tantalum molybdenum oxide (TaMoO4) (I4_1md) was studied in PET-OMat-S (machine-learned potential) (remark: doubtful: it relaxed to a cell whose proportions differ from the given one's by over 8%), where its bulk modulus B0 equals 203 GPa.
Within GGA-PBEsol, Ag substituting for Rh in CeRh2Si2 (I4/mmm) (1 in 10) is found to have a total magnetization of the cell of 1.113 μ_B and a largest local spin magnetic moment μ_spin of 0.225 μ_B.
Within GGA-PBEsol, a Lu substitutional on W (LuW) in 2H-tungsten diselenide (P6_3/mmc) (site fraction 1/8) (remark: doubtful: it includes the strain energy of another functional's geometry) is found to have a substitutional energy of 0.10 eV.
Ru4Co9Cu (P3m1) was studied in GGA-PBEsol, where its length of lattice vector a equals 2.563 Å and its c equals 28.03 Å.